Crystal & System & Theory & Remark & Result \\
\hline
gaseous HfCl4 & name: hafnium tetrachloride & ωB97M-V//ωB97X-D3(BJ) & not checked against measurements & vertical IE 11.99 eV; IP_ad 11.42 eV; vertical electron affinity 0.56 eV; adiabatic electron affinity 1.18 eV; E(neutral) − E(anion) at the anion's equilibrium geometry 2.34 eV \\
gaseous LaOF & name: fluorooxolanthanum & B2GP-PLYP-D3(BJ)//ωB97X-D3(BJ) & not checked against measurements & vertical IE 9.02 eV; IP_ad 8.63 eV; vertical electron affinity 0.81 eV \\
gaseous BCl2(NHMe) & name: dichloro(methylamino)borane & r²SCAN-D4//ωB97X-D3(BJ) & this method's mean absolute error is over its lab check's limit & vertical IE 9.77 eV \\
gaseous GeMe3(OSiH3) & name: trimethyl(siloxy)germane & ωB97M-V//ωB97X-D3(BJ) & not checked against measurements & vertical IE 9.98 eV; IP_ad 9.22 eV \\
gaseous OsOF2 & name: difluorooxoosmium & ωB97M-V//ωB97X-D3(BJ) & not checked against measurements & vertical IE 10.13 eV; IP_ad 9.94 eV; vertical electron affinity 1.69 eV; adiabatic electron affinity 2.32 eV \\
gaseous Mo(NtBu)2(OH) & name: bis(tert-butylimido)(hydroxo)molybdenum & B2GP-PLYP-D3(BJ)//ωB97X-D3(BJ) & not checked against measurements & vertical IE 7.19 eV; IP_ad 6.63 eV; vertical electron affinity 1.09 eV; adiabatic electron affinity 1.31 eV \\
gaseous BH(NEtMe) & name: (ethylmethylamido)hydridoboron & B2GP-PLYP-D3(BJ)//ωB97X-D3(BJ) & not checked against measurements & vertical IE 7.41 eV; IP_ad 6.15 eV \\
gaseous P(SiH3)2 & name: bis(silyl)phosphorus & B2GP-PLYP-D3(BJ)//ωB97X-D3(BJ) & not checked against measurements & vertical IE 9.15 eV; adiabatic IP (cation undergoes rearrangement) 7.31 eV; vertical electron affinity 2.00 eV; adiabatic electron affinity 2.26 eV; E(neutral) − E(anion) at the anion's equilibrium geometry 2.51 eV \\
gaseous TeF4 & name: tellurium tetrafluoride & B2GP-PLYP-D3(BJ)//ωB97X-D3(BJ) & not checked against measurements & vertical IE 12.85 eV; IP_ad 12.25 eV; vertical electron affinity 0.81 eV; E(neutral) − E(anion) at the anion's equilibrium geometry 4.17 eV \\
gaseous TeHCl & name: chlorohydridotellurium & ωB97M-V//ωB97X-D3(BJ) & not checked against measurements & vertical IE 8.96 eV; IP_ad 8.91 eV; vertical electron affinity 0.61 eV; E(neutral) − E(anion) at the anion's equilibrium geometry 2.75 eV \\
gaseous SeCl & name: selenium monochloride & PBE0-D3(BJ)//ωB97X-D3(BJ) & not checked against measurements & vertical IE 9.37 eV; IP_ad 9.28 eV; vertical electron affinity 2.22 eV; E(neutral) − E(anion) at the anion's equilibrium geometry 2.44 eV \\
gaseous Ir(CO)(CNMe) & name: carbonyl(methyl isocyanide)iridium & CCSD(T)//ωB97X-D3(BJ) & not checked against measurements & vertical IE 7.50 eV; adiabatic electron affinity 1.61 eV; E(neutral) − E(anion) at the anion's equilibrium geometry 2.63 eV \\
gaseous Pt(PF3)4 & name: tetrakis(trifluorophosphine)platinum & PBE0-D3(BJ)//ωB97X-D3(BJ) & not checked against measurements & vertical IE 9.64 eV; IP_ad 8.49 eV; adiabatic electron affinity 0.75 eV; E(neutral) − E(anion) at the anion's equilibrium geometry 3.31 eV \\
gaseous ReO(NH2) & name: amidooxorhenium & B2GP-PLYP-D3(BJ)//ωB97X-D3(BJ) & not checked against measurements & vertical IE 7.90 eV; IP_ad 7.89 eV; vertical electron affinity 1.18 eV \\
gaseous VOCl & name: chlorooxovanadium & r²SCAN-D4//ωB97X-D3(BJ) & not checked against measurements & vertical IE 9.01 eV; vertical electron affinity 1.81 eV; adiabatic electron affinity 1.96 eV; E(neutral) − E(anion) at the anion's equilibrium geometry 2.02 eV \\
gaseous Al(NEtMe)2 & name: bis(ethylmethylamido)aluminium & ωB97M-V//ωB97X-D3(BJ) & not checked against measurements & vertical IE 6.99 eV; IP_ad 5.49 eV; vertical electron affinity 0.82 eV; adiabatic electron affinity 1.31 eV; E(neutral) − E(anion) at the anion's equilibrium geometry 1.62 eV \\
gaseous GaH(NMe2) & name: (dimethylamido)hydridogallium & r²SCAN-D4//ωB97X-D3(BJ) & not checked against measurements & vertical IE 7.85 eV; IP_ad 6.68 eV; vertical electron affinity 0.74 eV; adiabatic electron affinity 1.25 eV; E(neutral) − E(anion) at the anion's equilibrium geometry 1.56 eV \\
gaseous InF3(PMe3) & name: trifluoro(trimethylphosphine)indium & r²SCAN-D4//ωB97X-D3(BJ) & not checked against measurements & vertical IE 9.96 eV; adiabatic ionisation energy (cation relaxes to weakly associated fragments) 8.75 eV; adiabatic electron affinity 1.11 eV; E(neutral) − E(anion) at the anion's equilibrium geometry 2.47 eV \\
gaseous Rh(allyl) & name: (allyl)rhodium & B2GP-PLYP-D3(BJ)//ωB97X-D3(BJ) & not checked against measurements & vertical IE 7.14 eV; IP_ad 7.13 eV; vertical electron affinity 0.20 eV \\
gaseous W(CO)(N2) & name: carbonyl(dinitrogen)tungsten & CCSD(T)//ωB97X-D3(BJ) & not checked against measurements; a ground state's spin is unsure & vertical IE 6.64 eV; IP_ad 6.47 eV; adiabatic electron affinity 1.83 eV \\
gaseous BH2(NCO) & name: (isocyanato)borane & B2GP-PLYP-D3(BJ)//ωB97X-D3(BJ) & not checked against measurements & vertical IE 11.14 eV; IP_ad 10.71 eV; adiabatic electron affinity 0.20 eV; E(neutral) − E(anion) at the anion's equilibrium geometry 0.28 eV \\
gaseous MgBr & name: magnesium monobromide & ωB97M-V//ωB97X-D3(BJ) & not checked against measurements & vertical IE 7.59 eV; IP_ad 7.53 eV; vertical electron affinity 1.54 eV; adiabatic electron affinity 1.70 eV; E(neutral) − E(anion) at the anion's equilibrium geometry 1.81 eV \\
gaseous SiHBr2I & name: dibromoiodosilane & PBE0-D3(BJ)//ωB97X-D3(BJ) & - & vertical IE 9.73 eV; IP_ad 9.54 eV \\
gaseous Mo(NtBu)2Cl & name: bis(tert-butylimido)chloromolybdenum & B2GP-PLYP-D3(BJ)//ωB97X-D3(BJ) & not checked against measurements; spin-contaminated & vertical IE 7.39 eV; IP_ad 6.83 eV; vertical electron affinity 1.48 eV; adiabatic electron affinity 1.68 eV; E(neutral) − E(anion) at the anion's equilibrium geometry 1.91 eV \\